AgAlS2 (space group P3m1), (11-20) surface, 5.2 Å film / DFT-PBEsol / E_vac − E_VBM: 5.5 eV
Ba2SO (space group P4/mmm) / PBE+D3(BJ) / average volume per atom: 28 A^3/atom
ordered Hf0.5Zr0.5O2 (space group Pmmn) / DFT-PBEsol (remark: doubtful: it includes the strain energy of another functional's geometry) / ΔE_f: -3.6 eV/atom
CuAl2-type chromium diantimonide(101), 4.2 Å thick layer / DFT-r2SCAN / N(E) within ~0.4 eV of E_F: 0.485 states/eV per atom / spin polarization around the Fermi energy: 34.07 % / maximum local spin moment: 3.901 Bohr magnetons
Hf5Co4Ni (space group P4/mmm) / RPBE / N(E) within ~0.4 eV of E_F: 0.853 states/eV per atom / spin polarization around the Fermi energy: 0.11 %
zincblende gallium phosphide / HSE06@PBE / theoretical E_gap: 2.3 eV; vs lab value: band gap 2.26 eV (cubic, 300 K)
rocksalt lanthanum monotelluride, Y_La, site fraction 1/16 / DFT-PBEsol (remark: doubtful: it includes the strain energy of another functional's geometry) / substitution energy E_sub: 0.5 eV
Si4Ge3C (space group P-43m), neutral C-on-Si antisite, 64-atom cell, from the pure elements / PET-OMat-S (machine-learned potential) / formation enthalpy: 2.3 eV